First-principles data

When the (100) surface of CuMoO4-III (P-1) (4.6 Å film) is calculated with PBEsol+DMFT (remark: not the ground state), the largest lasting moment of a d shell in the paramagnet is 0.708 μB and the largest instantaneous moment of a d shell is 1.658 μB.

When ScTi2N3 (scandium titanium nitride) (Immm) is calculated with GGA-PBEsol, the volume is 9.8 Å³/atom.